We ran PBEsol on HSE06 geometries on the (Y_Hf + Sc_Hf) complex in baddeleyite-type hafnium(IV) oxide (charge -1, spin 1/2, about C1 symmetry, nucleus: O with 2 Hf at 2.03 to 2.12 Å and 1 Sc at 2.06 Å, 2.8 Å from the atom with the most spin) (remark: this charge is never the stable one) and found that its ¹⁷O Fermi contact term is -5.13 MHz, its ¹⁷O dipolar hyperfine coupling T (A∥ = a_iso + 2T) is -12.3 MHz, its electric quadrupole interaction constant eQV_zz/h of O-17 is -1.28 MHz and its Voronoi atomic spin population ρ is 0.081 electrons.
We ran PBEsol on HSE06 geometries on the (Ti_Zr + N_O) complex in monoclinic zirconium(IV) oxide (charge 0, spin 1/2, on the O site with 3 Zr at a mean 2.09 Å, about C1 symmetry, nucleus: O with 3 Zr at 2.03 to 2.18 Å, 2.82 Å from the atom with the most spin) (remark: this charge is never the stable one) and found that its ¹⁷O Fermi contact term is -7.40 MHz, its ¹⁷O dipolar hyperfine coupling T (A∥ = a_iso + 2T) is -6.23 MHz and its Voronoi atomic spin population ρ is 0.039 electrons.
When the (Sr_Hf + F_O) complex in ordered Hf0.5Zr0.5O2 (Pc) (polar orthorhombic phase, Hf and Zr in alternate (001) planes, charge 0, spin 1/2, on the O site with 2 Hf and 1 Zr at a mean 2.11 Å, about C1 symmetry, nucleus: O with 2 Hf at 2.05 to 2.13 Å and 1 Zr at 2.17 Å, 2.71 Å from the atom with the most spin) is calculated with HSE06 (remark: this charge is never the stable one; the defect's images may have set the spin's place), the ¹⁷O Fermi contact term is -4.98 MHz, the ¹⁷O dipolar hyperfine coupling T (A∥ = a_iso + 2T) is -5.16 MHz, the electric quadrupole interaction constant eQV_zz/h of O-17 is 1.16 MHz, the η_EFG is 0.58, the Voronoi atomic spin population ρ is 0.028 electrons and the site-projected net spin of s character (PAW sphere) is 0.001 electrons.
We ran HSE06 on the (Li_i + Sn_Si) complex in low quartz (silicon(IV) oxide) (charge 0, spin 1/2, about C1 symmetry, nucleus: O with 1 Si at 1.59 Å and 1 Sn at 1.97 Å, 1.97 Å from the atom with the most spin) and found that its ¹⁷O Fermi contact term is -115 MHz, its ¹⁷O dipolar hyperfine coupling T (A∥ = a_iso + 2T) is -22.4 MHz, its electric quadrupole interaction constant eQV_zz/h of O-17 is -4.43 MHz, its η_EFG is 0.70, its Voronoi atomic spin population ρ is 0.138 electrons and its site-projected net spin of s character (PAW sphere) is 0.013 electrons.
When the (V_Al + Zn_Al) complex in α-aluminum(III) oxide (charge -1, spin 3/2, about C1 symmetry, nucleus: O with 4 Al at 1.86 to 2.07 Å, 2.28 Å from the atom with the most spin) is calculated with DD-PBE0 on HSE06 geometries (remark: the ground state is unsure), the ¹⁷O Fermi contact term is -12.1 MHz, the ¹⁷O dipolar hyperfine coupling T (A∥ = a_iso + 2T) is -7.62 MHz, the electric quadrupole interaction constant eQV_zz/h of O-17 is 3.29 MHz and the Voronoi atomic spin population ρ is 0.129 electrons.
When Pd_Ti in tetragonal strontium titanium trioxide (charge -1, spin 1/2, about C1 symmetry, nucleus: O with 1 Ti at 1.89 Å, 1 Pd at 2.00 Å and 4 Sr at 2.63 to 2.89 Å, 2.0 Å from the atom with the most spin) is calculated with DD-PBE0 on HSE06 geometries (remark: some of the distortion may be the host's own), the ¹⁷O Fermi contact term is -16.4 MHz, the ¹⁷O dipolar hyperfine coupling T (A∥ = a_iso + 2T) is -2.84 MHz, the electric quadrupole interaction constant eQV_zz/h of O-17 is -5.27 MHz and the Voronoi atomic spin population ρ is 0.013 electrons.
We ran PBEsol on HSE06 geometries on the (O_i + Sn_Ga) complex in monoclinic gallium sesquioxide (charge 0, spin 1/2, on the Ga site with 6 O at a mean 2.00 Å, about C1 symmetry, nucleus: O with 2 Ga at 1.86 to 1.91 Å, 1 Sn at 2.05 Å and 1 O at 2.11 Å, 2.11 Å from the atom with the most spin) (remark: this charge is never the stable one) and found that its ¹⁷O Fermi contact term is -31.9 MHz, its ¹⁷O dipolar hyperfine coupling T (A∥ = a_iso + 2T) is -40.1 MHz, its electric quadrupole interaction constant eQV_zz/h of O-17 is 1.92 MHz and its Voronoi atomic spin population ρ is 0.230 electrons.
We ran HSE06 on the (H_i + Zr_La) complex in hexagonal lanthanum sesquioxide (charge +1, spin 1/2, about C1 symmetry, nucleus: O with 1 Zr at 2.17 Å and 3 La at 2.48 to 2.57 Å, 2.52 Å from the atom with the most spin) (remark: this charge is never the stable one) and found that its ¹⁷O Fermi contact term is -10.4 MHz, its ¹⁷O dipolar hyperfine coupling T (A∥ = a_iso + 2T) is -4.49 MHz, its electric quadrupole interaction constant eQV_zz/h of O-17 is -0.85 MHz, its η_EFG is 0.76, its Voronoi atomic spin population ρ is 0.034 electrons and its site-projected net spin of s character (PAW sphere) is 0.001 electrons.